First-principles data

- TeS<sub>2</sub> (P-3m1): GGA-PBEsol (remark: doubtful: it includes the strain energy of another functional's geometry) energy relative to the P212121 structure -134.7 meV/atom